With r²SCAN+rVV10, we obtain for the etch step *GaF + HF(g) → *GaF-F + H (on 1 O), where F is shared with Ga (HF splitting its H-F bond; once the site has reacted with 1 HF) on bare β-Ga₂O₃(010) slab (1.37 nm² surface cell) (remark: the molecule first splits at other atoms; the saddle covers only a later part of the step; the surface is metastable, as it has a lower form) a zero-point correction to the activation barrier (from the start of the path) of -0.04 eV and a ΔE_ZPE of the transition state vs. separated reactants of 0.06 eV. Calculations on a C atom (bonded to 1 C at 1.50 Å and 3 Si at 1.92 to 1.98 Å; bonded to the added C; 1.4 Å into the 4H-SiC from the interface) at C on Si's site (charge +1; spin moment 1 μB; 2.3 Å into the 4H-SiC from the interface) in a stack of SiO₂/4H-SiC(1-100) interface with PBEsol ΔSCF on HSE06 geometries (remark: atoms' shifts narrowly missed their lab check; one small model of the interface) yield a ΔEB^initial(C 1s) vs. the same atom without the defect of 1.53 eV and a contribution of final-state screening to the carbon 1s XPS shift compared with the same atom without the defect of -0.24 eV. With r²SCAN+rVV10, we obtain for the etch step (*Ge)GeH3 → *GeH + GeH2(g) (GeH2 leaving; once the site has reacted with 2 H2) on Ge(110), with one H on each top Ge atom (1.36 nm² cell) (remark: may include the relief of strain in an etched pit) a zero-point correction to the reaction energy to the separated products of -0.16 eV. With PBEsol on HSE06 geometries, we obtain for a Pt-on-Zr substitution in m-ZrO₂ (charge +2, spin 1, about C1 symmetry, nucleus: Zr with 7 O at 2.06 to 2.26 Å, 4.33 Å from the atom with the most spin) (remark: hardly checked against measurements for such a metal; a lower, rearranged state exists; the isotropic part lacks core polarization) an anisotropic component (A∥ − A_iso)/2 of the ⁹¹Zr hyperfine tensor of -0.84 MHz. With harmonic transition-state theory on RPBE//rev-vdW-DF2, we obtain for the reaction MoF6* → MoF5* + F* on Mo(110) precovered with 10.7 F per nm² (1.12 nm² cell) (remark: the layer rearranges into a higher form than its reference, and a lower one may exist; an adsorbed state may be short-lived; it may split as it lands; the layer has a lower arrangement that the search missed; DFT didn't follow the whole path) a 300 °C reverse rate constant per site at unit coverages, log10(k/s⁻¹) of 5.6. Calculations on the reaction Rh(acac)(cod)* → Rh(cyclo[CH2CH2CHCHCH2CHCHCH])(acac)* + H* on Rh(211) precovered with 7.3 CO per nm² (1.78 nm² cell, acac: acetylacetonate, cod: 1,5-cyclooctadiene) with harmonic transition-state theory on r²SCAN+rVV10//rev-vdW-DF2 (remark: the same calculation in rev-vdW-DF2 missed its lab check on clean surfaces' barriers; the slab's lower magnetic state isn't used; may be too fast, as any rise to the separated fragments isn't counted) yield a log10 kf(200 °C) in s⁻¹ of 0.8, a log10 kf(300 °C) in s⁻¹ of 2.8 and a log10 kf(400 °C) in s⁻¹ of 4.2. Calculations on an O atom (bonded to 2 Ga and 1 Zn; to 1 In, 2 Ga and 1 Zn without the defect; 1.93 Å from the defect) at an O vacancy (charge +2; the missing O was bonded to 1 In and 3 Ga; nearest metals Ga at 2.1 Å, Ga at 2.2 Å, Ga at 2.3 Å, In at 2.5 Å and Ga at 3.1 Å) in a-In–Ga–Zn–O with cation ratio In:Ga:Zn = 1:4:1 with HSE06 on r²SCAN geometries (remark: such values missed their lab check; a learned potential made the glass; includes a lasting rearrangement of the glass) yield a ¹⁷O quadrupolar coupling constant C_Q of 5.44 MHz. Calculations on polar orthorhombic (Pca21) ZrO2 with Mg on 6.25% of the cation sites and Nb on 12.5% of the cation sites (stress-free, one quasi-random Zr26Nb4Mg2O64 cell, single domain, axis 1 the long one and 3 along the polarization as counted from fluorite) with HSE06 (remark: not checked against measurements) yield an e33 of -1.66 C/m2, an e31 of -3.12 C/m2, an e32 of -2.13 C/m2, an e15 of -0.46 C/m2 and an e24 of 0.69 C/m2.